Computed values

According to BEEF-vdW, ZnWS4 [C2/c] (remark: doubtful: it includes the strain energy of another functional's geometry) has a ΔE$_{f}$ of -0.42 eV/atom.

At the r2SCAN+SOC level, B8 AlAs shows a DOS within ~0.4 eV of E$_{F}$ of 0.189 states/eV per atom.

At the DFT (PBEsol) level, a neutral S-site vacancy (site 1 of 2) in Ge$_{5}$S$_{2}$Se$_{2}$Te [R3m] (40-atom cell, chemical potentials of the pure elements) shows an E$_{f}$ of 2.43 eV.

At the HSE12s level, a N atom occupying an O lattice site (next to 2 Bi) in BaBi$_{4}$Br$_{2}$O$_{6}$ [I4/mmm] (1 out of 12) shows a DOS within ~0.4 eV of E$_{F}$ of 0.095 states/eV per atom.